Simulation summary

When the Si–N bond-breaking reaction between HF2⁻ and a cluster mimicking silicon nitride (Si(NH2)2(OH)-NHSiH3) under aqueous conditions (2 added explicit waters, c(etchant) = 1 mol/L, along the associative path) is calculated with ωB97M-V/SMD//B3LYP-D4 (remark: this method missed its lab check), the ΔE(IM3, adduct) relative to separated reactants is -52.9 kJ/mol, the electronic energy of the fourth transition state relative to the separated reactants (Si-N breaks and H transfer) is -26.5 kJ/mol and the Eel(product complex) − Eel(separated reactants) is -113.8 kJ/mol.

We ran ωB97M-V/SMD//B3LYP-D4 on Si-N bond breaking by H2O (NH3-assisted, aqueous, Si3N4 cluster model Si(NHSiH3)2(NH2)-NHSiH3) (3 added explicit waters, c(etchant) = 1 mol/L, along the associative path) (remark: this method missed its lab check) and found that its ΔE(IM3, adduct) relative to separated reactants is -11.7 kJ/mol, its Eel(TS4, H transfer) − Eel(separated reactants) is -5.8 kJ/mol, its E_rel of intermediate 4 (adduct, electronic energy, zero at isolated reactants) is -32.1 kJ/mol, its electronic energy of the 5th TS (Si-N bond breaks) minus the sum of the electronic energies of the isolated reactants is -29.0 kJ/mol and its Eel(product complex) − Eel(separated reactants) is -93.6 kJ/mol.